DFT results

HSE06 run on lithium niobate-type zinc metagermanate finished: theoretical smallest direct gap = 3.694 eV
evGW0@PBEsol run on Cu2In2SO3 in Cm, No. 8 finished: theoretical smallest direct gap = 1.464 eV
PBEsol0 run on mercuric cyanamide (HgCN2) in R-3m, No. 166 finished: theoretical smallest direct gap = 2.984 eV
evGW0@r2SCAN run on Al7N3Sb4 in R3, on the lattice of Ga7N3Sb4 finished: theoretical smallest direct gap = 1.551 eV
HSE06 run on Zn2InNO2 in Cmc21, on the lattice of Zn2GaNO2 finished: theoretical smallest direct gap = 1.875 eV
PBE0 run on NaYRuH6 in F-43m, No. 216 finished: theoretical smallest direct gap = 4.779 eV, shear modulus (Hill average) = 50.12 GPa, Young's modulus (Hill average) = 122.1 GPa, elastic constant C11 = 141.9 GPa, elastic constant C12 = 37.24 GPa, elastic constant C44 = 48.69 GPa
sX-LDA run on α-bismuth triselenide, [11-20] axis strained uniaxially by +1.2% finished: theoretical smallest direct gap = 0.593 eV; vs measured: unstrained Bi2Se3 (tetradymite type, R-3m): band gap = 0.28 eV
PBE0 run on LuBiO3 in R-3, at 2 GPa finished: theoretical smallest direct gap = 4.324 eV
DD-r2SCANH run on Ga3P2As in I-4m2, No. 119, ε_biax = -3% in the (001) plane finished: theoretical smallest direct gap = 2.393 eV
HSE06 run on SrGa2SiN4 in I-42m, No. 121 finished: theoretical smallest direct gap = 2.798 eV
M11 run on GaAl3As2PSb in Pm, No. 6, biaxially strained by +1% in the (001) plane, cell otherwise fixed finished: theoretical smallest direct gap = 4.926 eV
r2SCANh run on Mg3Zn2O5 in C2/m, No. 12 finished: theoretical smallest direct gap = 4.620 eV
HSE06 run on strontium dioxide (SrO2) in Pa-3, No. 205 finished: theoretical smallest direct gap = 5.048 eV
SCAN+rVV10 run on dibismuth tritelluride (Bi2Te3) in R-3c, No. 167 (remark: doubtful) finished: theoretical smallest direct gap = 0.616 eV; vs measured: Bi2Te3 (R-3m): smallest direct gap = 0.18 eV
mBJ+SOC run on CdGa2Se4 in P-42m finished: theoretical smallest direct gap = 1.976 eV; vs measured: CdGa2Se4 (I-4): smallest direct gap = 2.5 eV (photoconductivity)
r2SCANh run on GeSi3 in P-4m2, No. 115 finished: theoretical smallest direct gap = 1.280 eV
M06 run on ZrAs2O6F2 in P-3m1, on the lattice of ZrP2O6F2 finished: theoretical smallest direct gap = 7.073 eV
LDA run on MgZrN2 in R-3m, No. 166, ε_biax = +2% in the (0001) plane finished: theoretical smallest direct gap = 2.043 eV
WC run on K4IClBr2 in I-4, No. 82, ε_biax = +1.5% in the (001) plane finished: theoretical smallest direct gap = 4.127 eV
DD-RSH-CAM+SOC run on Cd2SnGeP4 in I-4, No. 82, ε_biax = +1.2% in the (100) plane finished: theoretical smallest direct gap = 1.278 eV
LDA run on GaAl5P3As3 in Pmm2, No. 25 finished: theoretical smallest direct gap = 1.112 eV
HSEsol run on LiCuO in I4/mmm, No. 139 finished: theoretical smallest direct gap = 2.967 eV
TPSSh run on AuCoO2 in P63/mmc, No. 194 finished: theoretical smallest direct gap = 1.934 eV
DD-PBE0 run on Sr2YAgSe4 in P2/m, at 2 GPa finished: theoretical smallest direct gap = 2.250 eV